C24H20O4 (space group P2_1/c, No. 14), at 2 gigapascals by HSE06+D3(BJ) → computed minimum vertical band gap 0.760 eV
C10H8N2S2 (space group P21/c) by GW (G0W0 from r2SCAN) → computed bandgap energy 4.92 eV